HISS predicts that a Si atom occupying an In lattice site in Sc4InC2S (P-6m2) (1 in every 4 substituted) has an average DOS within approximately ±0.4 eV of the Fermi level of 0.102 states/eV per atom.